DFT results

When Cu2PuCl6 in P21/c, monoclinic is calculated with r²SCAN+U+rVV10, the average QTAIM atomic volume of Cu is 14.4 Å³, the average QTAIM atomic volume of Pu is 18.1 Å³ and the average QTAIM atomic volume of Cl is 28.1 Å³.
When YCo2Zn10 in Fmmm, orthorhombic is calculated with r2SCAN (remark: metallic, and in good metals electrons carry most of the heat), the ratio of bulk to shear moduli (K/G) is 1.97, the vl is 4.84 km/s, the S-wave velocity VS is 2.66 km/s, the average speed of sound is 2.97 km/s, the ΘD is 362 K and the κ_min is 0.95 W m⁻¹ K⁻¹.
When La7HgBr12 in R-3, rhombohedral is calculated with r²SCAN+rVV10, the calculated band gap is 0.23 eV.
We ran r²SCAN+U on NiIn(BO3)2 in P-1 and found that its total magnetic moment per atom is 0.00 Bohr magnetons per atom.
We ran r²SCAN+rVV10 on NaPb2SbBr8 in P2/m, monoclinic and found that its mh at 8° to the (001) plane normal is 0.61 mₑ, its b-axis hole mass mh,b is 0.95 mₑ and its mh* (8° from a) is 1.1 mₑ.
We ran r2SCAN on Sr3Sc(BO3)3 in R-3 and found that its B NQCC (absolute value) is 2.65 MHz and its highest-frequency B NQR line is 1.33 MHz.
When Li2NiH6 in Fm-3m is calculated with r2SCAN, the density-of-states mass of conduction electrons is 1.0 mₑ, the effective density of states at the conduction band edge at 300 K is 2.6e+19 per cm³, the energy separation to the next conduction band is 4.44 eV, the effective mass of a hole (m*h) is 0.79 mₑ, the density of states effective mass of holes is 5.0 mₑ and the NV (300 K) is 2.8e+20 per cm³.
We ran r2SCAN on Ba2In7Sn in P-4m2, tetragonal and found that its Drude plasma frequency is 4.55 eV, its Fermi velocity vF (rms) is 9.50 ×10⁵ m/s, its interconnect figure of merit ρλ is 24.0 ×10⁻¹⁶ Ω m², its plasma frequency along the direction where it is lowest is 1.79 eV, its max. plasma freq. is 5.43 eV and its product of resistivity and electron mean free path along the most favourable axis is 17.2 ×10⁻¹⁶ Ω m².
When Ba2MgAg7 in P-4m2 is calculated with r2SCAN, the N_5d(EF) of Ba in states/(eV·Ba atom) is 0.74 and the N_4d(EF) of Ag in states/(eV·Ag atom) is 0.033.
When Sr8Pd2Au in C2/m, monoclinic is calculated with r2SCAN, the N_4d(EF) of Sr in states/(eV·Sr atom) is 0.63, the N_4d(EF) of Pd in states/(eV·Pd atom) is 0.061 and the N_5d(EF) of Au in states/(eV·Au atom) is 0.021.
We ran r2SCAN on LiYb2Cl5 in C2/c, monoclinic and found that its calculated smallest direct band-gap energy Eg,dir is 1.59 eV and its calculated band gap with SOC is 1.03 eV.
When C-type InP3O9 in Cc is calculated with r2SCAN, the n(In 5s) per atom summed over filled states is 0.5, the occupied In 5s band centre relative to the VBM is -6.54 eV, the n(In 5p) per atom summed over filled states is 0.7, the occupied In 5p band centre relative to the VBM is -4.71 eV, the n(P 3p) per atom summed over filled states is 1.1 and the occupied P 3p band centre relative to the VBM is -5.62 eV.
When CaPd2Zn9 in I41/amd is calculated with r2SCAN, the heat of formation is -0.35 eV/atom.
We ran r2SCAN on Ho2Pt9Ge3 in C2/c, monoclinic and found that its average QTAIM atomic volume of Ho is 13.9 Å³, its average QTAIM atomic volume of Pt is 18.8 Å³ and its average QTAIM atomic volume of Ge is 11.9 Å³.
When LaIn in Cmcm, orthorhombic is calculated with r2SCAN, the heat of formation is -0.64 eV/atom.
We ran r2SCAN on La3Mg7In4 in C2/m, monoclinic and found that its shortest Mg–In bond length is 2.86 Å, its shortest La–Mg bond length is 3.43 Å and its shortest La–In bond length is 3.45 Å.
When Y2Sc3Sn2 in C2/m, monoclinic is calculated with r2SCAN, the density of states at the Fermi level is 0.62 per eV per atom.
When Mg in I4/mmm is calculated with r2SCAN, the distance between nearest magnesium atoms is 3.08 Å.
When FeNi3Pt12 in P4/mmm, tetragonal is calculated with r2SCAN, the Drude plasma frequency is 5.29 eV, the Fermi velocity vF (rms) is 3.52 ×10⁵ m/s, the interconnect figure of merit ρλ is 7.64 ×10⁻¹⁶ Ω m², the plasma frequency along the direction where it is lowest is 4.91 eV, the max. plasma freq. is 5.47 eV and the product of resistivity and electron mean free path along the most favourable axis is 7.01 ×10⁻¹⁶ Ω m².
When IrI2Br in C2/m, monoclinic is calculated with r²SCAN+rVV10, the Br NQCC (absolute value) is 314 MHz and the highest-frequency Br NQR line is 160 MHz.
We ran HSE06 on Ca4AlTi3Si4O19F in P-1 and found that its calculated band gap is 4.76 eV.
When C8H14Cu2N6O5 in C2/c, monoclinic is calculated with HSE06, the calculated smallest direct band-gap energy Eg,dir is 3.90 eV.
When K6Si2O7 in P21/c, monoclinic is calculated with r2SCAN, the ∂Eg/∂p is 124 meV/GPa, the calculated band-gap deformation potential dE_g/d ln V is -5.64 eV, the calculated change in the smallest direct energy gap per unit volumetric strain is -5.64 eV and the bulk modulus −V(∂P/∂V) is 45.5 GPa.
When NbMnFeGa in F-43m, cubic is calculated with r2SCAN, the G-modulus is 54.4 GPa, the Young's modulus is 145 GPa, the Poisson's ratio (μ) is 0.33, the volumetric mass density is 7.91 g cm⁻³, the bulk modulus −V(∂P/∂V) is 145 GPa and the elastic anisotropy index Aᵁ is 4.1.
We ran r2SCAN on Y3VPd12 in P4/mmm, tetragonal and found that its volume per atom is 16.5 Å^3/atom.
When CaCr2P2 in I4/mmm, tetragonal is calculated with r2SCAN, the density of states at the Fermi level is 0.43 per eV per atom.
When Y2MgNi9 in R3m, rhombohedral is calculated with r2SCAN, the heat of formation is -0.31 eV/atom.
We ran r²SCAN+rVV10 on C9H8ClNO3 in P-1 and found that its average QTAIM atomic volume of C is 9.4 Å³, its average QTAIM atomic volume of H is 6.1 Å³, its average QTAIM atomic volume of O is 15.5 Å³, its average QTAIM atomic volume of N is 14.7 Å³ and its average QTAIM atomic volume of Cl is 28.5 Å³.
We ran r2SCAN on Pt5Zn in C2/m and found that its G-modulus is 73.0 GPa, its Young's modulus is 199 GPa, its Poisson's ratio (μ) is 0.36, its volumetric mass density is 19.2 g cm⁻³, its bulk modulus −V(∂P/∂V) is 245 GPa and its elastic anisotropy index Aᵁ is 0.35.
When Sr3V2O6 in P-1, triclinic is calculated with r²SCAN+U, the me* at 12° from [111] is 4.2 mₑ and the electron mass 22° off the c-axis is 18 mₑ.
When Ca3AuZn8 in R3m, rhombohedral is calculated with r2SCAN, the distance between nearest zinc atoms is 2.65 Å, the shortest Ca–Zn bond length is 3.05 Å and the shortest Au–Zn bond length is 3.09 Å.
When C13H15N3O2 in P21/m, monoclinic is calculated with r²SCAN+rVV10, the n(N 2p) per atom summed over filled states is 3.3 and the occupied N 2p band centre relative to the VBM is -4.62 eV.